Within PW91, wurtzite CdSe (P63mc) is found to have an electron effective mass of 0.05 m0. Experimentally, CdSe (P63mc) has an electron mass of 0.13 m_e (mean value). Within GLLB-SC, GaAl7N8 (P3m1) is found to have an electron effective mass of 0.34 m0. Cs2TeSe2 (#36) (uniaxial [010] strain of +1.6%, laterally clamped) was studied in DFT-PBE, where its electron effective mass equals 0.54 m0. Within DFT-PBE, beta-lithium metatitanate (remark: doubtful) is found to have an electron effective mass of 1.76 m0. Li2CuCl3 (P-3m1) was studied in PW91, where its electron effective mass equals 0.43 m0. Within DFT-PBE, the barium zirconium titanium oxide Ba2ZrTiO6 (#99) ((001)-plane biaxial strain: -3.6%, cell clamped out of plane) (remark: doubtful) is found to have an electron effective mass of 0.66 m0. cubic barium stannate (#221) was studied in DFT-PBEsol, where its electron effective mass equals 0.16 m0. Experimentally, BaSnO3 (cubic perovskite, Pm-3m) has an electron mass of 0.36 m_e (film, 7.6e+20 carriers per cm³, degenerate n-type, raised by nonparabolicity). Within DFT-PBE, schiavinatoite (BNbO4) (shear strain of +3% between the [110] and [001] directions) (remark: doubtful) is found to have an electron effective mass of 7.78 m0. Within DFT (LDA), zirconium tetraiodide (#215) (ε_biax = +2% in the (001) plane) is found to have an electron effective mass of 1.73 m0. Within DFT-PBE, BaAg2ZrTe4 (Cmm2) (-0.5% uniaxial strain along [010]) is found to have an electron effective mass of 0.50 m0. C11Si (#8) was studied in rev-vdW-DF2, where its electron effective mass equals 0.65 m0. Within rev-vdW-DF2, In2GaAl3P2N4 (P1) (+1.2% biaxial strain in the (001) plane) is found to have an electron effective mass of 0.15 m0. Within WC, the tin silicide SnSi5 (#44) (remark: doubtful: the gap is so narrow that the bands may be inverted) is found to have an electron effective mass of 0.26 m0. Within r²SCAN+rVV10, GeSb2S4 (#160) (-0.5% [0001] uniaxial strain) (remark: doubtful: the gap is so narrow that the bands may be inverted) is found to have an electron effective mass of 0.29 m0. MgCdZn2Te4 (Cm) was studied in PBE+D3(BJ), where its electron effective mass equals 0.09 m0. Within GFN1-xTB (tight binding), WMo3S5Se3 (Cm) (+1.6% biaxial strain in the (100) plane) is found to have an electron effective mass of 0.85 m0.